First-principles data

compound, symmetry, theory, result
KAlSe2, I4/mcm, r²SCAN, crystallographic density Dx 3.55 g/cc; cohesive energy (E_coh) 3.70 eV per atom
(001)-oriented LaBiSe surface, P4/nmm, r2SCAN+rVV10, surface formation energy 0.72 J/m2
Mg3CH3Br5, P31m, r2SCAN+rVV10, ΔHf -1.10 eV per atom
RbZn3GaS5, P2221, r²SCAN, shear elastic modulus 29 GPa; E 74 GPa
B4AsP3, P63mc, HSE, calculated energy gap 1.58 eV
MgBe2P2, P-3m1, r2SCAN+rVV10, ΔHf -0.58 eV per atom
RbBaInP2, C2/m, r2SCAN+rVV10, magnetic moment per atom 0.00 Bohr magnetons per atom
(111)-oriented Li2CuAl surface, Pmmm, GGA-PBEsol, surface formation energy 0.80 J/m2